{"compound": "cubic BaSe (100) on hexagonal TlInS₂ (0001)", "method": "r2SCAN+rVV10 with HSE06 band edges", "valence band offset E_v(film) − E_v(substrate) [eV]": -0.585, "conduction band offset E_c(film) − E_c(substrate) [eV]": 1.30}